{"formula": "isolated HfO2(111) slab of 2 cation planes constructed from the rhombohedral R3 phase", "case": "indices referred to a 5.1 × 5.1 × 5.1 Å cell, clean surfaces, faces labeled by the as-cut polarization", "xc": "HSE06 on r2SCAN+rVV10 geometries", "remark": "not checked against measurements; the film left that phase as it relaxed, and what it became depends on the search; the k-mesh can miss a band edge", "ionisation energy (polarization's positive face) [eV]": 7.92, "ionisation energy (polarization's negative face) [eV]": 7.92, "electron affinity (polarization's positive face) [eV]": 1.72, "electron affinity (polarization's negative face) [eV]": 1.72, "calculated band gap (counting any surface states) [eV]": 6.20}
{"formula": "a free-standing (210) film of 5 cation layers cut from antipolar orthorhombic (Pbca) ZrO2", "case": "indexed on a 10.1 × 5.3 × 5.1 Å cell, bare", "xc": "r2SCAN+rVV10", "remark": "the same calculation in HSE06 missed its lab check; the k-mesh can miss a band edge", "ionisation energy (from the bulk band edge, face with the higher vacuum level) [eV]": 6.37, "ionisation energy (from the bulk band edge, face with the lower vacuum level) [eV]": 6.26}